Computed values

Crystal & Symmetry & System & Method & Remark & Result \\
\hline
PtCoO$_{2}$ delafossite & - & Al atom occupying a Pt lattice site, 1-in-7 replacement & PBEsol & - & substitution energy -2.74 eV \\
Li2ZnSi & F-43m & Pb substituting for Li (next to 4 Li and 4 Si), 1 in 16 & HSE06 & - & calculated widest gap near the Fermi level 0.281 eV; calculated gap between filled and empty levels 0.000 eV \\
VIr$_{3}$ & #221 & Na atom occupying a vanadium lattice site, 1-in-8 replacement & r2SCAN & - & substitution energy 3.16 eV \\
Ta$_{4}$WTe$_{10}$ & #8 & neutral Ta vacancy defect (site 4 of 4), periodic cell with 45 atoms & r²SCAN+SOC & - & density of states within about 0.4 eV of the Fermi level 0.563 states/eV per atom \\
Zr$_{4}$NbCN$_{4}$ & #166 & neutral Zr vacancy defect (next to 6 N), periodic cell with 30 atoms & r2SCAN & - & density of states within about 0.4 eV of the Fermi level 0.249 states/eV per atom \\
YPt$_{4}$GaAl$_{2}$ & #166 & Si atom occupying a Ga lattice site, 1-in-4 replacement & r²SCAN+rVV10 & - & density of states within about 0.4 eV of the Fermi level 0.227 states/eV per atom \\
Rh4CuAl3 & R-3m & neutral Al vacancy (8-fold site), 32-atom cell & OFR2 & - & density of states within about 0.4 eV of the Fermi level 0.496 states/eV per atom \\
NbTe$_{3}$ & #63 & nanosheet, layer count 1 & HSE06+D3(BJ) & doubtful & work function 4.99 eV \\